DFT results

crystal  symmetry  system  functional  volume [Å³/atom]
Ba1 Ga2 In2  I4/mmm  under an applied pressure of 4 GPa  hybrid DFT (HSE06)  24.2
Mg6 Pd2 Zn1  P-3m1  -  DFT (r2SCAN)  17.8
Mg1 O3 Zn2  I-4m2  under an applied pressure of 2 GPa  DFT-PBEsol  11.7
Al3 As1 In3 P5  Cm  -  PET-OMat-S (machine-learned potential)  23.9
Au2 Cd2 Mg1 Y1  P-3m1  biaxially strained by +1.5% in the (0001) plane  HSE12  21.8
ordered Ta0.5Nb0.5CoSi  P-4m2  -  DFT (r2SCAN)  14.6
F1 Pr1 Te1  P4/nmm  -  hybrid DFT (HSE06)  22.5
Ag1 Cd2 Sc1  Fm-3m  biaxially strained by -0.8% in the (111) plane  SevenNet-l3i5 (machine-learned potential)  20.2